formula  space group  system  method  remark  result
otherwise unpassivated InP(110) surface  -  reaction C2H5* + H* → C2H6(g) (recombinative desorption) at two bonded surface atoms (In-C2H5 and P-H), lateral cell area of 1.47 nm²  transition-state theory on ωB97M-V//r²SCAN+rVV10  r2SCAN+rVV10 missed its lab check on barriers; a higher saddle may lie on the way  common logarithm of the reaction rate constant over the barrier (s⁻¹) at T = 400 °C -1.2; common logarithm of the reaction rate constant over the barrier (s⁻¹) at T = 550 °C 1.4; common logarithm of the reaction rate constant over the barrier (s⁻¹) at T = 700 °C 3.2
β-Si3N4(0001) functionalized with NH2 at 6.0/nm² and NH at 6.0/nm²  -  band of the symmetric C-H stretch of CH3 bonded to N (2 modes per cell) at the reacting site after the step N-Hf(NH2)(NMe2)2* + NH3 → N-Hf(NH2)2(NMe2)* + HNMe2 (earlier: Hf(NMe2)4 binds at N-H and loses NMe2 as HNMe2, then NH3 replaces the grafted group's NMe2 with NH2, releasing HNMe2), A_cell = 1.5 nm²  r²SCAN+rVV10  such values missed their lab check in r2SCAN+rVV10; the product may have lower forms  harmonic band position averaged over modes with intensities as weights 2912 1/cm; anharmonic frequency (Morse estimate) 2773 1/cm; harmonic frequency of the deuterated isotopologue (D replacing H) 2094 1/cm
wurtzite GaN  P63mc  Fe on Ga's site next to Li on Ga's site, charge 0, spin 5/2, about C1 symmetry, nucleus: N with 1 Fe at 1.85 Å, 2 Ga at 1.95 to 1.96 Å and 1 Li at 2.15 Å, 1.85 Å from the atom with the most spin  HSE  the ground state is unsure; may be spin-contaminated  nitrogen-14 hyperfine interaction tensor eigenvalue closest to zero 6.15 MHz; nitrogen-14 hyperfine interaction tensor eigenvalue with the middle absolute value -8.13 MHz; ¹⁴N HFC tensor principal value of greatest magnitude 8.29 MHz; core-polarization correction to the ¹⁴N Fermi-contact hyperfine coupling 3.19 MHz
gaseous Zr(OMe)4(NCMe)  -  name: (acetonitrile)tetramethoxozirconium  PBE0-D3(BJ)//ωB97X-D3(BJ)  not checked against measurements; the ion may have a lower form  AEA (anion rearranges) 0.32 eV
an O vacancy near the interface of SiO2 on GaN(1-100)  -  0.7 Å into the amorphous SiO2 from interface 1  TASK  one site in one model; the same calculation in HSE06 missed its lab check  trap energy ET − EV for the +1/0 transition, with respect to the GaN valence band 0.87 eV
Ge–O bond cleavage in Ge(OGeH3)2(OH)-OGeH3 (a cluster model of GeO2) by H2O2 in aqueous solution with the reagent's O–O bond left intact  -  explicit solvation by 3 further H2O, 1 mol dm⁻³ etchant, by an associative mechanism  ωB97M-V/SMD//B3LYP-D4  this method missed its lab check  relative electronic energy of the product complex (separated reactants set to zero) -21.0 kJ mol⁻¹
(101) surface of α-cristobalite SiO2 with 4.9 Q³ silanols per nm²  -  reaction OH* + tBuOH → OtBu* + H2O (surface group's replacement), lateral cell size 1.63 nm²  RPBE//r²SCAN+rVV10  not checked against measurements  E(pre-reaction complex) − E(surface) − E(gas-phase reactant) -0.34 eV; ΔE_rxn (separated reactants → separated products) 0.25 eV; reaction energy at the best site found, after byproduct desorption and relative to the separated reactants 0.33 eV; reaction energy ΔEr before product desorption, referenced to the separated reactants 0.06 eV; energy required to desorb the gaseous product 0.20 eV
bare Ge(100) in the p(2×2) buckled-dimer reconstruction  -  surface Ge atom (bonded to 3 Ge, and to N of the adsorbate; 0.6 Å below the adsorbate-free surface's top heavy atom) beside the adsorbed product of the step Ta(NMe2)5 → Ta(NMe2)4* + NMe2*, coverage = 0.78/nm2  HSE06 ΔSCF on r²SCAN+rVV10 geometries  its lab check passed, but had no case like this; a 3p hole stands in for the 3d one; the product may have lower forms  BE(Ge 3d5/2) relative to E_vac of the surface prior to adsorption (single-line experimental calibration) 34.47 eV; Ge 3d5/2 BE shift from the substrate signal 0.64 eV